First-principles data

Q: What does N12-SX give for a (001)-oriented surface of SbAlTe3 (space group P-1, No. 2) (21.5 Å thick)?
A: The calculated bandgap is 0.36 eV.

Task: estimate the HSE06 hybrid DFT result for the (10-10) surface of Ti3Rh4Au (space group R-3m) (5.0 Å film).
Answer: calculated bandgap 0.00 eV

Q: What does HSE06 hybrid DFT give for the (100) surface of TiNbO4 (space group Pmma) (3.9 Å film) (remark: doubtful)?
A: The calculated bandgap is 0.42 eV.

Q: What does DFT (PBEsol) give for the (100) surface of Ni2CuIn (space group I-4m2) (5.6 Å film)?
A: The calculated bandgap is 0.00 eV.

Task: estimate the HSE06 hybrid DFT result for Cs2CoS2F (space group P-3m1, No. 164).
Answer: calculated bandgap 2.18 eV

Task: estimate the HSE06 hybrid DFT result for a (100)-oriented surface of In2GaAl2Sb5 (space group I-4m2, No. 119) (4.5 Å thick).
Answer: calculated bandgap 1.48 eV

Task: estimate the optB88-vdW result for InCrO3 (space group Pnma, No. 62) (remark: not the ground state).
Answer: calculated bandgap 0.48 eV

Task: estimate the HSE06 hybrid DFT result for a (010)-oriented surface of RhAsP (space group P2_1/c, No. 14) (11.8 Å thick).
Answer: calculated bandgap 0.30 eV

Q: What does HSE06 hybrid DFT give for Cd2HgTe3 (space group Cc, No. 9)?
A: The calculated bandgap is 0.97 eV.

Q: What does r2SCAN meta-GGA give for the (100) surface of La2NBi (space group P4/nmm) (9.5 Å film)?
A: The calculated bandgap is 0.74 eV.

Task: estimate the HSE06 hybrid DFT result for a (100)-oriented surface of CaPd2InGa (space group P4/nmm, No. 129) (4.3 Å thick).
Answer: calculated bandgap 0.00 eV

Task: estimate the B1WC result for Ba2PbSc4O9 (space group R-3m).
Answer: calculated bandgap 4.22 eV